Computed values

- YVO4 (space group C2/c), Na substituting for Y, 1 in 4: r2SCAN lattice parameter a 7.130 Å, lattice constant b 11.26 Å, unit-cell edge length c 5.034 Å, mean distance between the dopant and its 8 nearest neighbours 2.461 Å, lattice volume change on a per-atom basis 1.185 %
- hexagonal Mg₃BN₃, Pb substituting for Mg (4-fold site), 1 of 18 replaced: mBJ calculated widest DOS gap near the Fermi level EF 2.190 eV, calculated electronic gap between occupied and empty levels 2.190 eV